DFT results

r2SCAN+rVV10 gives Rb6AuBr5 (C2/m) a field gradient Vzz (Au) of -0.042 ×10²¹ V/m², a field gradient's asymmetry (Au) of 0.31, a quadrupole coupling size (Au) of 0.558 MHz and a highest NQR line (Au) of 0.284 MHz.